We ran MACE-MPA-0 (machine-learned potential) on Nb2TiZr2N5 (space group R3m) and found that its lowest ω_opt(Γ) (< 0 if imaginary) is 75.87 1/cm.

When Ta5AgIn4 (space group P4/mmm) (at 8 GPa) is calculated with PET-OMAD-S (machine-learned potential), the V/N is 17.6 A^3/atom.

We ran HSE06 on ScAu4As2 (space group P42/mnm, tetragonal) and found that its calculated band gap E_g is 0.00 eV.

We ran r²SCAN on CoIrPt4Al8 (space group C2/m, monoclinic) (biaxially strained by -2.4% in the (010) plane) and found that its V/N is 14.4 A^3/atom.

When La2InTe (space group Cmcm) is calculated with HSE06, the calculated band gap E_g is 0.00 eV.

We ran r²SCAN on BaAg2SnSe3Te (space group P1, triclinic) (biaxially strained by -3% in the (001) plane) and found that its optical transition energy (median) is 4.381 eV, its strain energy E_s is 8.799 meV/atom and its average of the two in-plane principal stresses (tension taken as positive) is -1.560 GPa.

We ran HSE06 on SrTlO6I (space group P312) (-2% uniaxial strain along [1-100]) and found that its unit-cell edge length a is 5.439 Å, its length of lattice vector c is 5.264 Å, its density is 6.244 g cm⁻³, its average nearest-neighbor distance is 1.985 Å, its shortest I nearest-neighbour distance is 1.868 Å and its d_max from I to its first coordination shell is 1.879 Å.

When BaPdAgGa (space group R3m, rhombohedral) is calculated with r²SCAN+SOC, the density of states N(E) averaged over approximately E_F ± 0.2 eV is 0.557 states/eV per atom.

When copper molybdate (space group Cmcm, orthorhombic) (+0.8% strain applied along the [100] axis) is calculated with optB88-vdW, the largest local spin magnetic moment μ_spin is 0.585 μB.

When Au2ZnIn3 (space group Pn-3m) (on the lattice of Au2Al3Zn) is calculated with PBEsol, the calculated band gap E_g is 0.00 eV.

We ran PBEsol on UAsTe (space group P4/nmm, tetragonal) ((001) plane strained biaxially by +4.5%, remaining dimensions unchanged) and found that its lowest ω_opt(Γ) (< 0 if imaginary) is 45.63 1/cm.

When Ti3Mo2C2N3 (space group R3m, rhombohedral) (P = 12 GPa) is calculated with AM05, the density of states N(E) averaged over approximately E_F ± 0.2 eV is 0.420 states/eV per atom.

We ran PBEsol+SOC on LaNiO6I (space group P312, trigonal) and found that its net spin moment is 0.22 μB per atom.

We ran PET-OMat-S (machine-learned potential) on PbZn4S5 (space group I-4m2, tetragonal) and found that its V/N is 22.8 A^3/atom.

When Ga2AlB2As5 (space group R3m, rhombohedral) is calculated with r²SCAN, the calculated direct gap E_g,dir is 0.296 eV.

When ZnLuAlSe4 (space group I-4, tetragonal) (P = 1 GPa) is calculated with HSE06, the photon energy at which the absorption coefficient reaches 10 μm⁻¹ is 3.668 eV, the reflectance (589 nm) is 24.39 %, the n(589 nm) is 2.952, the extinction coefficient k at 589 nm is 0.000, the n(193 nm) is 2.215 and the extinction coefficient k at 193 nm is 2.267.